Ca2CrN3 (P-1) by PBEsol+DMFT -> largest persistent d-electron local moment in the paramagnet 0.000 μB, maximum instantaneous local moment of a d shell 1.726 μB
tetragonal Cu4ScAs2 (No. 136) by PBEsol -> E_f -0.38 eV per atom
cubic InRuCaBaO6 (No. 216) by HSE06 (remark: not the ground state) -> V/N 13.2 Å^3/atom
monoclinic Lu5LaN6 (No. 12) by PBEsol -> unit cell dimension a 5.889 Å, b-axis lattice constant 10.20 Å, c-axis length 5.877 Å, calculated density 10.96 g/cm³, mean NN distance 2.332 Å, β (conventional cell) 109.5 °
orthorhombic Al2InScN4 (No. 65) by PBEsol -> E_f -0.95 eV per atom
Sb2S3, 2D form, uniaxial ε = +0.8% along the shortest lattice translation by r2SCAN -> in-plane strain perpendicular to the loading direction -0.493 %
monoclinic Pb2AgAs3 (No. 9) by PBEsol -> DOS near EF (about ±0.4 eV) 0.246 states/eV per atom
cubic ThCs2I6 (No. 225) by HSE06 -> calculated energy band gap 4.03 eV
orthorhombic MgCuSe2 (No. 36) by PBEsol -> DOS near EF (about ±0.2 eV) 0.370 states/eV per atom
FrCs2Ag3Sb2 (R-3m) by BEEF-vdW -> calculated energy band gap 1.41 eV
SbGaO2S (P4mm) by PBEsol+D3(BJ) -> calculated energy band gap 0.55 eV
monoclinic NbSnSe4 (No. 12) by rev-vdW-DF2 -> reflectance (589 nm) 34.02 %, RI at 589 nm 2.520, extinction coefficient k at 589 nm 1.699, RI at 193 nm 1.165, extinction coefficient k at 193 nm 2.374
rhombohedral As2S2Se (No. 166) by LDA -> calculated energy band gap 0.64 eV; vs measured: As2S2Se (amorphous): optical gap = 1.79 eV (298 K, glass; edge at 15% transmission, 0.178 cm thick (absorption about 8 cm-1), optical transmission)
CrOCl, 2D form, -0.5% in-plane uniaxial strain perpendicular to the shortest lattice vector by HSE06 -> magnetization M 1.00 μB/atom
monoclinic Al2In4Y3 (No. 12) by r²SCAN+SOC (remark: doubtful: it includes the strain energy of another functional's geometry) -> E_f -0.55 eV per atom
tetragonal Pt4Zr3Sb4 (No. 121) by PBEsol -> min. optical phonon freq. at Γ (imag. as negative) 90.04 cm-1, average ε∞ 17.18, direction-averaged n(0) 4.145